Computed values

## first transition state in HfO₂ etching by aqueous HF with H₃O⁺, modeled as Hf-O bond breaking in the Hf(OH)F₂-OHf(OH)₃ cluster, 3 further explicit waters, etchant at 1 mol/L, its parts already together, a path on which the metal first binds the new group; at this point: Hf-F forms
B3LYP-D4/C-PCM results
remark: a structure keeps a stray imaginary mode
r(Hf–O_leaving): 1.964 Å
magnitude of the imaginary vibrational frequency: 136 cm-1
Hf···F distance for the bond being formed: 2.799 Å
angle between the forming bond and the leaving-group bond: 73 deg

## reactant complex of the gas-phase protolysis MnCp2 + CH3CH2OH → Mn(CH3CH2O)Cp + CpH, sextet
ωB97X-D3(BJ) results
distance between the H and C atoms that become bonded in the reaction: 2.35 Å
Mayer bond order of the H–C bond formed in the reaction: 0.05

## amorphous indium gallium zinc oxide with an atomic ratio of In:Ga:Zn = 2:3:1, H atom (neighbours Ga at 1.58 Å (which has 4 O); nearest O at 2.49 and 2.52 Å; H at 2.03 Å) at an O vacancy holding two H (charge 0; as two H on metals; the missing O was bonded to 1 In, 2 Ga and 1 Zn; nearest metals Ga at 2.0 Å, Ga at 2.2 Å, In at 2.3 Å, Zn at 2.8 Å and Ga at 3.4 Å)
LAK on r²SCAN geometries results
remark: such values missed their lab check, which had only other elements; a learned potential made the glass
²H NMR quadrupolar coupling parameter C_Q: 0.076 MHz
η (EFG): 0.04

## amorphous oxide of In and Zn in the atomic ratio 5:1, O atom (bonded to 2 In and 2 Zn at 1.94 to 2.24 Å), no defects, quench #7
DFT (r2SCAN) results
remark: such values missed their lab check; a learned potential made the glass
NQCC C_Q for ¹⁷O: -1.80 MHz
η (EFG): 0.75